First-principles data

AgGaGeSeS3 in P1 was studied in r2SCAN+D3(BJ)-ATM (remark: doubtful: it includes the strain energy of another functional's geometry), where its E_f equals -0.6 eV atom⁻¹. W2S3Te in Pm was studied in optB88-vdW (remark: doubtful: it includes the strain energy of another functional's geometry), where its E_f equals -0.7 eV atom⁻¹. Within r2SCAN, Cu2HgGeTeSSe2 in P1 is found to have an E_f of -0.3 eV atom⁻¹. Within LDA, ordered Ga0.4Al0.6P0.6Sb0.4 in Imm2 (remark: doubtful: it includes the strain energy of another functional's geometry) is found to have an E_f of -0.3 eV atom⁻¹. Within mBEEF, ZrPtPd2 in P4/mmm is found to have an E_f of -1.0 eV atom⁻¹. HfSiC2 in R3m was studied in r2SCAN, where its E_f equals -0.2 eV atom⁻¹. Within HSE06, GaB3As3Sb in P3m1 is found to have an E_f of 0.1 eV atom⁻¹. Zr3CN2 in P-3m1 was studied in RPA@r2SCAN, where its E_f equals -1.6 eV atom⁻¹. Within MACE-MPA-0 (machine-learned potential), Mg3Ga in I4/mmm is found to have an E_f of -0.1 eV atom⁻¹. HfVSi2O7 in C2 was studied in TM (remark: doubtful: it includes the strain energy of another functional's geometry), where its E_f equals -2.9 eV atom⁻¹. Rb2AgIrCl6 in I4/m was studied in PBEsol, where its E_f equals -1.1 eV atom⁻¹. ZrTiNbAu in P4mm was studied in AM05 (remark: doubtful: it includes the strain energy of another functional's geometry), where its E_f equals -0.3 eV atom⁻¹. Within HSE06, ordered Mg0.5Cd0.5S0.5Te0.5 in R3m is found to have an E_f of -1.0 eV atom⁻¹. MgAgZn in P-6m2 was studied in r2SCAN, where its E_f equals -0.1 eV atom⁻¹. Within PBEsol, CsIF in I4/mmm is found to have an E_f of -1.9 eV atom⁻¹. Within HSE06, Na3LiSr2Se4 in Cm is found to have an E_f of -1.6 eV atom⁻¹. Within MACE-MPA-0 (machine-learned potential), TiRu2Pt2Al3 in P4mm is found to have an E_f of -0.9 eV atom⁻¹. Within r2SCAN, Ba6ZrTe3Se5 in Fmm2 is found to have an E_f of -2.1 eV atom⁻¹. TaMo2CN2 in Cm was studied in r2SCAN-L (remark: doubtful: it includes the strain energy of another functional's geometry), where its E_f equals -0.6 eV atom⁻¹. Sc2InY2N5 in C2/m was studied in optB88-vdW (remark: doubtful: it includes the strain energy of another functional's geometry), where its E_f equals -1.8 eV atom⁻¹. Within PBEsol, MoCo5 in P-62m is found to have an E_f of 0.0 eV atom⁻¹. Within mBEEF, NaLiRaSnSe4 in I-4 is found to have an E_f of -1.3 eV atom⁻¹. RhAg4 in I4/m was studied in AM05, where its E_f equals 0.2 eV atom⁻¹. Within PBEsol, Li2SiF6 in P-31m is found to have an E_f of -3.1 eV atom⁻¹. When Li2SiF6 (P321) is measured, the formation enthalpy is -2880 kJ/mol (298.15 K).